Computed values

tetragonal Zr$_{4}$MnCu$_{3}$ [P4/mmm]; r²SCAN; formation energy per atom -0.10 eV per atom
SrRhAgGe [P4/nmm]; r²SCAN; CIELAB lightness L* 75; redness (a*) 3; yellowness (b*) 7; colour coordinate C* (CIELAB) 8
monoclinic La$_{3}$In$_{2}$Al$_{4}$ [C2/m]; r²SCAN (remark: metallic, and in good metals electrons carry most of the heat); B/G ratio 1.34; speed of longitudinal sound waves 4.87 km s⁻¹; v$_{t}$ 2.98 km s⁻¹; mean acoustic wave velocity 3.29 km s⁻¹; T$_{Debye}$ 327 K; minimum lattice thermal conductivity κ$_{min}$ 0.67 W m-1 K-1
monoclinic ScNbCo [C2/m]; r²SCAN; plasma energy ħω_p 2.36 eV; rms band velocity at the Fermi level 2.20 ×10⁵ m/s; interconnect figure of merit ρλ 20.9 ×10⁻¹⁶ Ω m²; ħω_p,min 2.00 eV; maximum plasma frequency 2.61 eV; ρλ along the most favorable axis 17.8 ×10⁻¹⁶ Ω m²